Computed values

| Crystal | Symmetry | System | Functional | Result | experiment |
|---|---|---|---|---|---|
| GaTe | - | Bi substitutional on Te in a sheet, 1 in 18 | PBEsol | cell length a 4.087 angstrom; thickness between the outermost atoms 5.118 angstrom; mean dopant-site bond length (CN = 3) 2.669 angstrom; change in the in-plane area per atom 1.421 % | - |
| NaGaS₂ | I4̄2d | Mn substitutional on Na, 1 in 8 | PBEsol | cell length a 6.223 angstrom; c 9.312 angstrom; mean dopant-site bond length (CN = 4) 2.436 angstrom; ΔV/V (per-atom volumes) -1.268 % | - |
| Ta2Si3C5 | I-4m2 | - | PBEsol | cell length a 3.186 angstrom; c 23.36 angstrom | - |
| Al₃PAs₂ | P3m1 | Te substitutional on P, under +1.2% of biaxial strain in the (0001) plane ({111} on the underlying cubic axes), 1 in 4 | PBEsol | cell length a 4.015 angstrom; c 9.747 angstrom; mean dopant-site bond length (CN = 4) 2.714 angstrom; ΔV/V (per-atom volumes) 0.992 % | - |
| SnSiO₄ | C222₁ | - | PBEsol | cell length a 7.208 angstrom; b 7.237 angstrom; c 7.474 angstrom; density ρ 3.591 g cm⁻³; mean nearest-neighbour (NN) spacing 1.688 angstrom; average bond length from Sn to its 4 closest atoms 1.945 angstrom | - |
| GaBAs₂ | R3m | - | PBE | cell length a 3.736 angstrom; c 18.66 angstrom | - |
| corundum-type In2O3 | R-3c | N substituting for O, 16.7% N | r2SCAN | cell length a 5.578 angstrom; c 14.64 angstrom; mean dopant-site bond length (CN = 4) 2.250 angstrom; ΔV/V (per-atom volumes) 1.998 % | - |
| Al₂B₃N₅ | Cm | - | r2SCAN | cell length a 5.710 angstrom; b 2.660 angstrom; c 11.53 angstrom; cell angle beta (conventional cell) 91.91 deg | - |
| Al₂S₃ | R3̄c | - | PBE | cell length a 6.073 angstrom; c 16.45 angstrom; density ρ 2.846 g cm⁻³; mean nearest-neighbour (NN) spacing 2.391 angstrom; shortest interatomic distance 2.391 angstrom | density = 2.36 g/cm³ (γ) |
| Co₂ZrSi₂ | I4/mmm | Ru substitutional on Co, 1 in 10 | PBEsol | cell length a 3.737 angstrom; c 9.581 angstrom; mean dopant-site bond length (CN = 4) 2.292 angstrom; ΔV/V (per-atom volumes) 1.723 % | - |
| Mg4CdCuO6 | P2/m | N substituting for O (site 1 of 4), 16.7% N | LDA | cell length a 5.235 angstrom; b 3.011 angstrom; c 7.475 angstrom; mean dopant-site bond length (CN = 5) 2.136 angstrom; ΔV/V (per-atom volumes) 0.613 % | - |
| TiSiN₂O | Cm | - | PBE | cell length a 5.367 angstrom; b 9.616 angstrom; c 5.240 angstrom; cell angle beta (conventional cell) 99.61 deg | - |